Cr4Zn2CS in P-3m1 by BLYP (remark: not the ground state) -> magnetization M 0.26 μ_B/atom
Sr2SnIrO6 in C2/m by DFT-HSE06 -> ΔHf -1.92 eV per atom
MgCdSe2 in P3m1 by GW (G0W0@PBE) -> calculated lowest direct bandgap 2.420 eV
In2Ga3Al2As7 in R3m, in the In2Ga3Al2P7 lattice by DFT-HSE06 -> mean NN distance 2.391 Å, mean As-site bond distance (CN = 4) 2.422 Å
NiFe3O6 in Cmmm, uniaxially strained by -3% along [001] by DFT-HSE06 (remark: doubtful: the k-mesh, or the interpolation on it, may be too coarse) -> magnetization M 0.54 μ_B/atom
Ca2CoZnO6 in C2/m by DFT-HSE06 -> highest spin magnetic moment among all atomic sites 2.326 μ_B
MgLa4Ag2Zn in R-3m by optB86b-vdW -> ΔHf -0.22 eV per atom
Cs2ScCl5 in P4/mmm by HSE12s (remark: doubtful) -> reciprocal of the direction-averaged inverse hole effective mass 1.937 m0